HISS gives O vacancy with added S near the amorphous Al2O3/amorphous InGa3Zn2O8 interface (0.3 Å into the a-InGa3Zn2O8 from interface 1) (remark: one site in one model; includes a wider rearrangement of the stack; an unsure charge correction; the same calculation in HSE06 missed its lab check) a (+4/0) charge transition level above the a-InGa3Zn2O8 VBM of 2.52 eV.